alpha-Ti (#194), vacancy-mediated Ag diffusion on the Ti sublattice, path: the lowest for long-range travel within one plane by GGA-PBEsol (remark: a rival form or path lies close; this method missed its lab check) => migration volume (positive if pressure raises the barrier) 0.7 Å³, slope of the migration barrier with tensile biaxial strain in the (001) plane -33 meV/%, slope of the migration barrier with tensile strain under uniaxial stress along [100] (minimum over orientations) -51 meV/%, slope of the migration barrier with tensile strain under uniaxial stress along [100] (maximum over orientations) 73 meV/%
WC (#187), free-standing 0.87 nm diameter [0001] nanowire, wire stoichiometry W₈C₈, 16 atoms in the 1D unit cell by r²SCAN (remark: this method missed its lab check on elements' work functions; magnetic here, unlike the bulk, perhaps spuriously) => work function 4.84 eV